[r²SCAN+U] AlCr2V3O12 (space group C2/m): frequency of the lowest-lying optic mode at the zone centre = 99 cm-1
[r²SCAN+rVV10] Bi2O2(TeO3) (space group C2): frequency of the lowest-lying optic mode at the zone centre = -19 cm-1, frequency of the highest optical mode at the Γ point (LO–TO splitting included) = 766 cm-1
[r2SCAN meta-GGA] Gd3NbO7 (space group Ama2): frequency of the lowest-lying optic mode at the zone centre = 46 cm-1
[r²SCAN+D4] Te3SeO8 (space group P-1): frequency of the lowest-lying optic mode at the zone centre = 36 cm-1, frequency of the highest optical mode at the Γ point (LO–TO splitting included) = 826 cm-1, out-of-plane static relative permittivity ε_r = 11.88
[r²SCAN+rVV10] Mg3Cd4SnTe8 (space group R3m): frequency of the lowest-lying optic mode at the zone centre = 22 cm-1, phonon ω_max = 282 cm-1
[DFT (PBEsol)] Tb5YN4 (space group P-3m1): frequency of the lowest-lying optic mode at the zone centre = 33 cm-1, frequency of the highest optical mode at q = 0 neglecting LO–TO splitting = 507 cm-1, frequency ω for in-phase motion of yttrium and its periodic copies = 63 cm-1
[r²SCAN+rVV10] Li2Sr2Ca2Ge2Te4Se3 (space group Cm): frequency of the lowest-lying optic mode at the zone centre = 20 cm-1, frequency of the highest optical mode at the Γ point (LO–TO splitting included) = 354 cm-1, mean infrared-active phonon frequency = 23 cm-1
[r²SCAN+rVV10] Cu3GeS4 (space group I-42m): frequency of the lowest-lying optic mode at the zone centre = 89 cm-1, frequency of the highest optical mode at q = 0 neglecting LO–TO splitting = 369 cm-1
[r²SCAN+rVV10] In3SnO6 (space group Ia-3): frequency of the lowest-lying optic mode at the zone centre = 92 cm-1, frequency of the highest optical mode at q = 0 neglecting LO–TO splitting = 540 cm-1
[r²SCAN+rVV10] Rb2PtAs2 (space group Cmcm): frequency of the lowest-lying optic mode at the zone centre = 32 cm-1, frequency of the highest optical mode at the Γ point (LO–TO splitting included) = 291 cm-1
[r²SCAN+rVV10] Hg8Mo3O13 (space group P-1): frequency of the lowest-lying optic mode at the zone centre = 15 cm-1, frequency of the highest optical mode at the Γ point (LO–TO splitting included) = 897 cm-1
[r²SCAN+U] CoTiTa2O8 (space group C2/m): frequency of the lowest-lying optic mode at the zone centre = -30 cm-1